We ran HSE06 on Be₄OTe₃ (P4̄3m, no. 215) and found that its cell volume per atom is 17.4 A^3/atom.
When the yttrium hafnium antimonide YHfSb (I4/mmm, no. 139) is calculated with GAM, the electronic DOS in a window of about ±0.4 eV centered on the Fermi energy is 0.875 states/eV per atom.
We ran LDA on the La-Ga compound LaGa₄ (I4/mmm, no. 139) and found that its electronic DOS in a window of about ±0.2 eV centered on the Fermi energy is 0.364 states/eV per atom.
When Al5P2As2Sb (R3m) (at 6 GPa) is calculated with r2SCAN, the volumetric strain is -6.675 %.
We ran optB88-vdW on CsSnTeS2 (P1) and found that its cell volume per atom is 36.5 A^3/atom.
We ran HSE06 on Sc5FeS6 (P-31m) (remark: not the ground state) and found that its enthalpy of formation is -1.80 eV per atom.
When ordered Cd₀.₅Hg₀.₅InF₅ (P1̄, no. 2) is calculated with SevenNet-0 (machine-learned potential), the cell volume per atom is 16.9 A^3/atom.
When Br₂ClHRb₄ (P2/m, no. 10) is calculated with CHGNet 0.3.0+D3(BJ) (machine-learned potential), the frequency of the lowest Γ-point optical mode (negative values denote imaginary frequencies) is 35.49 cm⁻¹.
When the vanadium gallium fluoride VGaF₃ (Pm3̄m, no. 221) is calculated with r2SCAN, the electron band mass is 0.50 m₀.
When GeIBr2 (C2/m) (at 4 GPa) is calculated with rVV10, the cell volume per atom is 30.3 A^3/atom.
When Hf3CuZn2 (P4/mmm) is calculated with HSE06, the cell volume per atom is 17.7 A^3/atom.
When the calcium palladium oxide Ca₂PdO₄ (Cmmm, no. 65) is calculated with PBEsol, the theoretical lowest direct bandgap is 1.343 eV.
We ran HSE12s on the Ta-Nb-Pd compound TaNbPd₃ (Cmcm, no. 63) and found that its theoretical band-gap energy is 0.00 eV.
When AlPSi (R3m, no. 160) is calculated with r2SCAN, the cell volume per atom is 20.5 A^3/atom.
We ran r2SCAN on the calcium tungsten oxide CaWO₄ (P2/c, no. 13) and found that its enthalpy of formation is -2.84 eV per atom. In the lab, CaWO4 (I41/a) shows a formation enthalpy of -392.5 kcal/mol (298 K).
When the Sc-Bi compound Sc₃Bi₂ (R3̄m, no. 166) is calculated with PET-OMAD-S (machine-learned potential), the frequency of the lowest Γ-point optical mode (negative values denote imaginary frequencies) is 56.26 cm⁻¹.